Hf3TiCN3 (space group P3m1) by PBEsol -> elastic constant C33 593.3 GPa, elastic constant C44 108.1 GPa, Poisson's ratio (Hill average) 0.255, longitudinal speed of sound in a polycrystal 6.300 km/s, transverse speed of sound in a polycrystal 3.612 km/s, elastic Debye temperature 534.9 K
TaWRu4Pt2 (space group I4/mmm) by PBEsol -> elastic constant C33 484.0 GPa, elastic constant C44 253.8 GPa, Poisson's ratio (Hill average) 0.248, longitudinal speed of sound in a polycrystal 5.926 km/s, transverse speed of sound in a polycrystal 3.431 km/s, elastic Debye temperature 466.5 K
BaLuO6Cl (space group P312) by PBEsol -> elastic constant C33 98.01 GPa, elastic constant C44 30.70 GPa, Poisson's ratio (Hill average) 0.332, longitudinal speed of sound in a polycrystal 4.868 km/s, transverse speed of sound in a polycrystal 2.444 km/s, elastic Debye temperature 334.6 K
TaMo3N4 (space group P-3m1) by HSE06 -> elastic constant C33 824.5 GPa, elastic constant C44 259.7 GPa, Poisson's ratio (Hill average) 0.236, longitudinal speed of sound in a polycrystal 8.109 km/s, transverse speed of sound in a polycrystal 4.764 km/s, elastic Debye temperature 730.4 K
BaZn2GeSi (space group I4mm) by PBEsol -> elastic constant C33 111.0 GPa, elastic constant C44 56.58 GPa, Drude plasma energy (mean over directions) 3.739 eV, Drude plasma energy (in the basal plane) 4.033 eV, Drude plasma energy (along c) 3.066 eV, resistivity times mean free path, ρλ (mean over directions) 28.41 10⁻¹⁶ Ω m²
IrPt4 (space group I4/m) by PBEsol -> elastic constant C33 417.1 GPa, elastic constant C44 117.7 GPa, Poisson's ratio (Hill average) 0.351, longitudinal speed of sound in a polycrystal 4.507 km/s, transverse speed of sound in a polycrystal 2.159 km/s, elastic Debye temperature 294.2 K
KPbTlBr6 (space group P312) by HSE06 -> elastic constant C33 10.28 GPa, elastic constant C44 4.04 GPa, Poisson's ratio (Hill average) 0.338, longitudinal speed of sound in a polycrystal 1.927 km/s, transverse speed of sound in a polycrystal 0.952 km/s, elastic Debye temperature 93.60 K
LaZnSn2 (space group P4/nmm) by HSE06 -> elastic constant C33 75.40 GPa, elastic constant C44 39.47 GPa, Poisson's ratio (Hill average) 0.240, longitudinal speed of sound in a polycrystal 3.915 km/s, transverse speed of sound in a polycrystal 2.291 km/s, elastic Debye temperature 255.9 K